Computed values

Within r2SCAN, La2MnAgN (P4/mmm) is found to have an ε_2^inter(3 eV) of 7.5 and an ε_2^inter(5 eV) of 6.6. Within r2SCAN, calcium gold antimonide (CaAu₂Sb) (Pmmm) is found to have an ε_2^inter(0.5 eV) of 27, an ε_2^inter(0.75 eV) of 15, an ε_2^inter(1 eV) of 13, an ε_2^inter(1.25 eV) of 14, an ε_2^inter(1.5 eV) of 18 and an ε_2^inter(2 eV) of 17. the Y-Cu-Zn compound Y₅CuZn₄ (P4/mmm) was studied in r2SCAN, where its ε_2^inter(3 eV) equals 12 and its ε_2^inter(5 eV) equals 5.0. YIrBi (F-43m) was studied in r²SCAN+rVV10, where its ε_2^inter(0.5 eV) equals 13, its ε_2^inter(0.75 eV) equals 21, its ε_2^inter(1 eV) equals 11, its ε_2^inter(1.25 eV) equals 4.3, its ε_2^inter(1.5 eV) equals 3.0 and its ε_2^inter(2 eV) equals 11. calcium magnesium phosphide (CaMgP) (I4/mmm) was studied in r2SCAN, where its ε_2^inter(3 eV) equals 9.6 and its ε_2^inter(5 eV) equals 9.5. Within r2SCAN, titanium molybdenum silicide (Ti₈MoSi₂) (C2/m) is found to have an ε_2^inter(3 eV) of 19 and an ε_2^inter(5 eV) of 9.1. Within r2SCAN, vanadium gold nitride (V₃AuN) (Pm3̄m) is found to have an ε_2^inter(0.5 eV) of 50, an ε_2^inter(0.75 eV) of 29, an ε_2^inter(1 eV) of 27, an ε_2^inter(1.25 eV) of 29, an ε_2^inter(1.5 eV) of 25 and an ε_2^inter(2 eV) of 26. Within r2SCAN, Ca5YPd6 (Cmmm) is found to have an ε_2^inter(0.5 eV) of 35, an ε_2^inter(0.75 eV) of 54, an ε_2^inter(1 eV) of 47, an ε_2^inter(1.25 eV) of 37, an ε_2^inter(1.5 eV) of 20 and an ε_2^inter(2 eV) of 7.7. Within r²SCAN+rVV10, La₂SiTe (P6₃/mmc) is found to have an ε_2^inter(0.5 eV) of 12, an ε_2^inter(0.75 eV) of 10, an ε_2^inter(1 eV) of 11, an ε_2^inter(1.25 eV) of 9.6, an ε_2^inter(1.5 eV) of 12 and an ε_2^inter(2 eV) of 7.0. Within r2SCAN, the Mn-Cu-Sn compound MnCu₅Sn₂ (P4/mmm) is found to have an ε_2^inter(0.5 eV) of 60, an ε_2^inter(0.75 eV) of 55, an ε_2^inter(1 eV) of 39, an ε_2^inter(1.25 eV) of 33, an ε_2^inter(1.5 eV) of 24 and an ε_2^inter(2 eV) of 16. Within r2SCAN, the Ba-Ga-Pb compound Ba₅Ga₅Pb (P6̄m2) is found to have an ε_2^inter(3 eV) of 16 and an ε_2^inter(5 eV) of 4.0. PdCu6Ag (P4/mmm) was studied in r2SCAN, where its ε_2^inter(3 eV) equals 8.3 and its ε_2^inter(5 eV) equals 5.9.